gas-phase reaction WOClI₃ + HI → WOI₄ + HCl
functional: ωB97X-D3(BJ)
new W–I bond length in the first product: 2.63 angstrom
W–I Mayer bond order in the first product (new bond): 1.11
Hirshfeld charge q(W) in the first product: 0.48 e
distance between the newly bonded H and Cl atoms in the second product: 1.28 angstrom
MBO of the newly formed H–Cl bond in product 2: 0.99